First-principles data

| crystal | symmetry | case | method | remark | result | experiment |
|---|---|---|---|---|---|---|
| cubic Cr<sub>6</sub>InSi | Pm-3 | -2% biaxial strain in the (001) plane | DFT (PBEsol) | - | density of states within about 0.2 eV of the Fermi level 0.612 states/eV per atom; energy relative to the unstrained cell 14.84 meV/atom; mean in-plane stress, positive in tension -9.914 GPa | - |
| cubic Ti<sub>6</sub>Ga<sub>2</sub>O | Fm-3m | - | PBEsol0 | doubtful | calculated smallest direct gap 1.152 eV | - |
| tetragonal Ni<sub>3</sub>Co<sub>4</sub>Ga | P4/mmm | - | DFT (PBEsol) | - | density 9.317 g/cm³; mean distance to the nearest neighbour 2.408 Å; lattice constant a 4.874 Å; lattice constant c 3.612 Å; mean distance from the Ni site to its 8 nearest neighbours 2.462 Å | - |
| A15 Ta<sub>3</sub>Sn | - | - | HSE06 hybrid DFT | - | calculated band gap 0.00 eV | band gap = 0 eV (A15, a metal, no gap) |
| monoclinic CuBiTe | C2/c | - | DFT (PBEsol) | - | volume 24.3 Å³/atom | - |
| monoclinic K<sub>2</sub>Al<sub>2</sub>S<sub>3</sub>Te | C2 | - | DFT (PBEsol) | - | static permittivity 8.8 | - |
| Co8P8Te5Se3 | P1 | -3% biaxial strain in the (001) plane | r2SCAN meta-GGA | - | volume 15.3 Å³/atom | - |
| monoclinic GeCl<sub>3</sub>F<sub>3</sub>Si | C2/m | at 2 GPa | LC-ωPBE | - | calculated band gap 11.93 eV | - |
| Zr2TiCN2 | P3m1 | +3.6% shear strain between [0001] and [1-100] | r2SCAN meta-GGA | - | density of states within about 0.2 eV of the Fermi level 0.312 states/eV per atom; energy relative to the unstrained cell 8.637 meV/atom; shear stress 6.559 GPa | - |
| orthorhombic Lu<sub>2</sub>NiO<sub>4</sub> | Fmmm | - | r2SCAN+rVV10 | - | largest spin moment on one atom 1.514 μB | - |
| Nb3HfSi2Sn2 | P-6m2 | - | r2SCAN meta-GGA | - | density of states within about 0.4 eV of the Fermi level 0.463 states/eV per atom | - |
| In5N2Sb3 | Imm2 | +1.6% uniaxial strain along [010] | r2SCAN meta-GGA | - | volume 23.7 Å³/atom | - |
| tetragonal V<sub>7</sub>Ru | I4/mmm | -4.5% uniaxial strain along [001], other dimensions held | HSE06 hybrid DFT | - | calculated band gap 0.00 eV | - |
| tetragonal BaTiO3 | P4mm | - | r2SCAN meta-GGA | - | lattice constant a 3.981 Å; lattice constant c 4.083 Å; density 5.982 g/cm³; mean distance to the nearest neighbour 2.095 Å; shortest distance from O to its first shell of neighbours 1.844 Å; longest distance from O to its first shell of neighbours 1.996 Å | a = 3.99, c = 4.04 Å (tetragonal perovskite), density = 5.9 g/cm³ |
| trigonal Ga<sub>2</sub>Al<sub>4</sub>Sb<sub>5</sub>P | P3m1 | - | MS1 | - | onset of strong absorption (10 per μm) 2.314 eV; reflectance at 589 nm 35.70 %; refractive index at 589 nm 3.941; extinction coefficient at 589 nm 0.319; refractive index at 193 nm 0.908; extinction coefficient at 193 nm 2.350 | - |
| cubic SrPtSn | P2<sub>1</sub>3 | - | PET-OMat-S (machine-learned potential) | - | energy of formation -0.79 eV/atom | - |
| ZnCl<sub>2</sub> | - | free-standing 2D crystal, +0.75% biaxial strain in its plane | DFT-LDA | - | energy relative to the unstrained cell 0.834 meV/atom; mean in-plane stress, positive in tension 0.497 N/m | - |
| monoclinic MnAu<sub>3</sub>Al | P2<sub>1</sub>/m | - | DFT (PBEsol) | - | lowest optical phonon at the zone centre (negative if imaginary) 36.61 cm⁻¹ | - |
| rhombohedral As<sub>2</sub>S<sub>2</sub>Se | R-3m | on the lattice of Sc2S2Se | DFT-LDA | - | hole mass (harmonic mean over directions) 0.217 m_e | - |
| rhombohedral LiFeSn<sub>2</sub>O<sub>6</sub> | R3 | spins parallel | WC+U | - | largest spin moment on one atom 4.170 μB | - |
| trigonal SnPt<sub>2</sub>S<sub>3</sub>Se<sub>3</sub> | P3m1 | - | r2SCAN+D3(BJ) | - | shear modulus (Hill average) 28.67 GPa; Young's modulus (Hill average) 70.94 GPa; elastic constant C11 171.8 GPa; elastic constant C12 48.17 GPa; elastic constant C13 21.75 GPa | - |
| Nb3CrAl2B2 | P3m1 | on the lattice of Nb3CrAl2C2 | PBEsol+SOC | - | density of states within about 0.2 eV of the Fermi level 0.444 states/eV per atom | - |
| monoclinic KH<sub>2</sub>PO<sub>3</sub>Se | Cm | +1.2% shear strain between [100] and [010] | DFT (PBEsol) | - | calculated smallest direct gap 3.912 eV | - |
| monoclinic ordered Ga<sub>0.8</sub>Al<sub>0.2</sub>Sb | Cm | -1.6% biaxial strain in the (11-20) plane | DFT (PBEsol) | - | calculated smallest direct gap 0.145 eV | Ga0.8Al0.2Sb (alloy, F-43m): band gap = 0.94 eV (300 K, cast ingot, p-type 8.6e17 to 2.8e18 cm-3, optical) |